Simulation summary

r2SCAN with semicore states predicts that an O atom (bonded to 1 In and 2 Ga at 1.86 to 2.20 Å) in amorphous InGaZnO4 of low density (5.53 g/cm³) (defect-free, quenched sample 1) (remark: such values missed their lab check; a learned potential made the glass) has a C_Q(¹⁷O) of 4.23 MHz.